DFT results

the Co (10-10)/single-layer PtSe2 contact was studied in r²SCAN+rVV10 with HSE06 band edges (remark: this method failed a lab check: a barrier's change between two contacts, against spectra), where its Schottky barrier Φ_n equals 1.076 eV and its Schottky barrier Φ_p equals 0.665 eV.
Ca5Sb3 on Si(110) was studied in r²SCAN with HSE06 band edges (remark: this method failed its lab check), where its Schottky barrier Φ_n equals 0.36 eV and its Schottky barrier Φ_p equals 0.76 eV.
As substituting for N at the AlN/GaN(0001) heterointerface (2.85×10¹⁴ per cm²) was studied in HSE06, where its substitutional impurity energy on the nitrogen site in the bulk region of GaN, referenced to the principal interface site equals 0.00 eV, its total energy with the impurity replacing N in the fourth atomic layer of GaN minus that with it at the main interface site equals 0.00 eV, its energy at the N site in the second atomic layer of GaN relative to the main interface site equals 0.00 eV and its substitutional impurity energy on the nitrogen site in the bulk region of AlN, referenced to the principal interface site equals 1.44 eV.
Within r²SCAN with HSE06 band edges, Ge (100) with a HfNi2Si2 overlayer (remark: this method failed its lab check) is found to have a Schottky barrier Φ_n of 0.46 eV and a Schottky barrier Φ_p of 0.20 eV.
copper containing dissolved platinum at 500 kelvin was studied in r2SCAN, where its Gibbs free energy of grain boundary segregation equals -0.177 eV, its segregation energy at the most favorable site equals -0.396 eV and its solute misfit volume equals 4.856 Å³.
orthorhombic Au2O3 (100) on GaSe (0001) (P6_3/mmc) was studied in r²SCAN+rVV10 with HSE06 band edges, where its valence band offset ΔE_v (positive if lower in GaSe) equals -0.89 eV and its conduction band offset ΔE_c (positive if lower in GaSe) equals -0.18 eV.
tetragonal TeO2 (100) on tetragonal CdAs2 (110) was studied in r²SCAN+rVV10 with HSE06 band edges, where its valence band offset ΔE_v (positive if lower in CdAs2) equals -2.26 eV and its conduction band offset ΔE_c (positive if lower in CdAs2) equals 0.96 eV.
the olivine-type BeAl2O4 (100)/Nb (110) interface was studied in r²SCAN+rVV10 (remark: this method failed a lab check: a work of adhesion's change between two substrates), where its interfacial cleavage energy equals 1.99 J/m², its work of adhesion (capped at twice the metal surface energy) equals 1.99 J/m² and its contact angle (CA) equals 101 degrees.